Simulation summary

We ran HISS on N3≡Ga• + NH2 near the polar-face Si3N4/GaN interface (0.6 Å into the GaN from interface 1, the Ga face, (0001), of GaN against Si3N4) (remark: one site in one model; the site was built around H, so may be tight; a lower structure may be missing; its depth differs with its charge; not checked against measurements) and found that its binding energy (positive if bound) relative to a free NH2 radical, charge 0 before and after is 2.92 eV, its NH2 removal energy to a free NH2 radical with EF at the GaN valence-band maximum is -0.08 eV, its E_bind (gas-phase NH2 radical reference, >0 = bound), EF at midgap of GaN is 1.94 eV and its energy released on binding a free NH2 radical, EF at the CBM of GaN is 2.53 eV.
When a Si dangling bond (backed by two Si and one Ge, a model of the Pb1 centre) with added NH2 near the interface of SiO2 on Si0.75Ge0.25(001) coherently strained to Si (1.0 Å into the Si0.75Ge0.25 from interface 1) is calculated with HISS (remark: one site in one model; the site was built around H, so may be tight; a lower structure may be missing; the passivant also bonds to other atoms; its depth differs with its charge; not checked against measurements), the binding energy (positive if bound) relative to a free NH2 radical, charge 0 before and after is 3.71 eV, the NH2 removal energy to a free NH2 radical with EF at the Si0.75Ge0.25 valence-band maximum is 3.71 eV, the E_bind (gas-phase NH2 radical reference, >0 = bound), EF at midgap of Si0.75Ge0.25 is 3.71 eV and the energy released on binding a free NH2 radical, EF at the CBM of Si0.75Ge0.25 is 3.64 eV.